Calculated properties

| crystal | method | remark | reaction enthalpy at 298 K [kJ mol⁻¹] | Δ_rG (298 K, 1 bar) [kJ mol⁻¹] | Δ_rG (500 K, 1 bar) [kJ mol⁻¹] | Δ_rG (700 K, 1 bar) [kJ mol⁻¹] |
|---|---|---|---|---|---|---|
| gas-phase reaction SnH3(NHMe) → SnH2 + MeNH2 | ωB97M-V//PBE0-D3(BJ) | not checked against measurements | 65.3 | 23 | -5 | -33 |